Compound	Symmetry	System	Method	Remark	Result
Ag	Fm-3m	bound vacancy–fluorine pair, F at a site neighboring 12 Ag	DFT (r2SCAN)	not checked against measurements; it has a very soft mode at the vacancy, so its vibrations are rough	ZPE-corrected binding energy of interstitial fluorine to the vacancy (positive for attraction) 1.31 eV
Ti2N	P42/mnm	F trapped at a vacancy of N, F next to 6 Ti	r2SCAN+rVV10 on rescaled r2SCAN geometries	not checked against measurements	vacancy trapping energy of interstitial fluorine neglecting zero-point energy (positive when trapping is favorable) 0.74 eV; trapping energy of interstitial fluorine at the vacancy (positive if trapping is favourable, including r2SCAN zero-point energy) 0.73 eV
HfN	Fm-3m	F trapped at a vacancy of Hf, F next to 3 Hf and 4 N	RPBE on rescaled r2SCAN geometries	not checked against measurements	vacancy trapping energy of interstitial fluorine neglecting zero-point energy (positive when trapping is favorable) 1.51 eV; trapping energy of interstitial fluorine at the vacancy (positive if trapping is favourable, including r2SCAN zero-point energy) 1.54 eV
Al3Sc	Pm-3m	F at a vacancy trap on the Sc sublattice, F at a site neighboring 3 Al	PBEsol on rescaled r2SCAN geometries	not checked against measurements	vacancy trapping energy of interstitial fluorine neglecting zero-point energy (positive when trapping is favorable) 0.92 eV; trapping energy of interstitial fluorine at the vacancy (positive if trapping is favourable, including r2SCAN zero-point energy) 0.92 eV
RuAl	Pm-3m	F trapped at a vacancy of Ru, F next to 2 Al and 2 Ru	RPBE on rescaled r2SCAN geometries	not checked against measurements	vacancy trapping energy of interstitial fluorine neglecting zero-point energy (positive when trapping is favorable) 2.94 eV; trapping energy of interstitial fluorine at the vacancy (positive if trapping is favourable, including r2SCAN zero-point energy) 2.96 eV
Ru	P63/mmc	bound vacancy–fluorine pair, F at a site neighboring 3 Ru	RPBE on rescaled r2SCAN geometries	not checked against measurements	vacancy trapping energy of interstitial fluorine neglecting zero-point energy (positive when trapping is favorable) 4.17 eV; trapping energy of interstitial fluorine at the vacancy (positive if trapping is favourable, including r2SCAN zero-point energy) 4.22 eV
NTa2	P-31m	F at a vacancy trap on the Ta sublattice, F with 3 Ta and 3 N neighbors	DFT (r2SCAN)	not checked against measurements	vacancy trapping energy of interstitial fluorine neglecting zero-point energy (positive when trapping is favorable) 2.51 eV; ZPE-corrected binding energy of interstitial fluorine to the vacancy (positive for attraction) 2.54 eV
Co	Fm-3m	bound vacancy–fluorine pair, FM state, F 9-fold coordinated to Co	RPBE	not checked against measurements	vacancy trapping energy of interstitial fluorine neglecting zero-point energy (positive when trapping is favorable) 2.30 eV; ZPE-corrected binding energy of interstitial fluorine to the vacancy (positive for attraction) 2.35 eV
Ni2Si	Pnma	F at a vacancy trap on the Si sublattice, F at a site neighboring 10 Ni	r2SCAN+rVV10 on rescaled r2SCAN geometries	not checked against measurements	vacancy trapping energy of interstitial fluorine neglecting zero-point energy (positive when trapping is favorable) 2.17 eV; trapping energy of interstitial fluorine at the vacancy (positive if trapping is favourable, including r2SCAN zero-point energy) 2.20 eV
TaSi2	P6222	F trapped at a vacancy of Ta, F next to 2 Si	r2SCAN+rVV10 on rescaled r2SCAN geometries	not checked against measurements	vacancy trapping energy of interstitial fluorine neglecting zero-point energy (positive when trapping is favorable) 2.40 eV; trapping energy of interstitial fluorine at the vacancy (positive if trapping is favourable, including r2SCAN zero-point energy) 2.43 eV
AlMo3	Pm-3n	F at a vacancy trap on the Al sublattice, F at a site neighboring 5 Mo	DFT (r2SCAN)	not checked against measurements	vacancy trapping energy of interstitial fluorine neglecting zero-point energy (positive when trapping is favorable) 2.59 eV; ZPE-corrected binding energy of interstitial fluorine to the vacancy (positive for attraction) 2.62 eV
SiTi	Pnma	F at a vacancy trap on the Ti sublattice, F with 3 Ti and 3 Si neighbors	DFT (r2SCAN)	not checked against measurements	vacancy trapping energy of interstitial fluorine neglecting zero-point energy (positive when trapping is favorable) 1.44 eV; ZPE-corrected binding energy of interstitial fluorine to the vacancy (positive for attraction) 1.46 eV
CoSi	P213	F at a vacancy trap on the Co sublattice, F at a site neighboring 1 Si	RPBE on rescaled r2SCAN geometries	not checked against measurements	vacancy trapping energy of interstitial fluorine neglecting zero-point energy (positive when trapping is favorable) 2.76 eV; trapping energy of interstitial fluorine at the vacancy (positive if trapping is favourable, including r2SCAN zero-point energy) 2.78 eV
Al	Fm-3m	bound vacancy–fluorine pair, F at a site neighboring 3 Al	r2SCAN+rVV10 on rescaled r2SCAN geometries	not checked against measurements	vacancy trapping energy of interstitial fluorine neglecting zero-point energy (positive when trapping is favorable) 1.09 eV; trapping energy of interstitial fluorine at the vacancy (positive if trapping is favourable, including r2SCAN zero-point energy) 1.08 eV
CuAl2	I4/mcm	F trapped at a vacancy of Cu, F next to 2 Al	r2SCAN+rVV10 on rescaled r2SCAN geometries	not checked against measurements; a site further from the vacancy may bind it more	vacancy trapping energy of interstitial fluorine neglecting zero-point energy (positive when trapping is favorable) -0.08 eV; trapping energy of interstitial fluorine at the vacancy (positive if trapping is favourable, including r2SCAN zero-point energy) -0.07 eV
Ni3Si	Pm-3m	F at a vacancy trap on the Si sublattice, F at a site neighboring 12 Ni	DFT (r2SCAN)	not checked against measurements; it has a very soft mode at the vacancy, so its vibrations are rough	ZPE-corrected binding energy of interstitial fluorine to the vacancy (positive for attraction) 3.00 eV
Al2Pt	Fm-3m	F at a vacancy trap on the Pt sublattice, F at a site neighboring 2 Al	r2SCAN+rVV10 on rescaled r2SCAN geometries	not checked against measurements; a lower, broken-up form of the interstitial isn't counted	vacancy trapping energy of interstitial fluorine neglecting zero-point energy (positive when trapping is favorable) 2.39 eV; trapping energy of interstitial fluorine at the vacancy (positive if trapping is favourable, including r2SCAN zero-point energy) 2.40 eV
Ir	Fm-3m	F trapped at a vacancy, F next to 9 Ir	DFT (r2SCAN)	not checked against measurements	vacancy trapping energy of interstitial fluorine neglecting zero-point energy (positive when trapping is favorable) 3.97 eV; ZPE-corrected binding energy of interstitial fluorine to the vacancy (positive for attraction) 4.02 eV
AlNi3	Pm-3m	F at a vacancy trap on the Ni sublattice, F with 1 Al and 2 Ni neighbors	DFT (r2SCAN)	not checked against measurements; run without spin, though r2SCAN would give the crystal moments	vacancy trapping energy of interstitial fluorine neglecting zero-point energy (positive when trapping is favorable) 2.43 eV; ZPE-corrected binding energy of interstitial fluorine to the vacancy (positive for attraction) 2.47 eV
AlRh	Pm-3m	F at a vacancy trap on the Rh sublattice, F at a site neighboring 2 Al	r2SCAN+rVV10 on rescaled r2SCAN geometries	not checked against measurements	vacancy trapping energy of interstitial fluorine neglecting zero-point energy (positive when trapping is favorable) 2.83 eV; trapping energy of interstitial fluorine at the vacancy (positive if trapping is favourable, including r2SCAN zero-point energy) 2.86 eV
Cu	Fm-3m	bound vacancy–fluorine pair, F at a site neighboring 12 Cu	PBEsol on rescaled r2SCAN geometries	not checked against measurements	vacancy trapping energy of interstitial fluorine neglecting zero-point energy (positive when trapping is favorable) 2.25 eV
TiAl3	I4/mmm	F trapped at a vacancy of Al, the lowest of the inequivalent Al sites, F next to 2 Ti and 2 Al	PBEsol on rescaled r2SCAN geometries	not checked against measurements	vacancy trapping energy of interstitial fluorine neglecting zero-point energy (positive when trapping is favorable) 1.80 eV; trapping energy of interstitial fluorine at the vacancy (positive if trapping is favourable, including r2SCAN zero-point energy) 1.82 eV
RuSi	Pm-3m	F at a vacancy trap on the Si sublattice, F with 8 Ru and 6 Si neighbors	PBEsol on rescaled r2SCAN geometries	not checked against measurements	vacancy trapping energy of interstitial fluorine neglecting zero-point energy (positive when trapping is favorable) 3.11 eV; trapping energy of interstitial fluorine at the vacancy (positive if trapping is favourable, including r2SCAN zero-point energy) 3.15 eV
Si2Ti	Fddd	F at a vacancy trap on the Si sublattice, F with 2 Ti and 1 Si neighbors	r2SCAN+rVV10 on rescaled r2SCAN geometries	not checked against measurements	vacancy trapping energy of interstitial fluorine neglecting zero-point energy (positive when trapping is favorable) 3.09 eV; trapping energy of interstitial fluorine at the vacancy (positive if trapping is favourable, including r2SCAN zero-point energy) 3.09 eV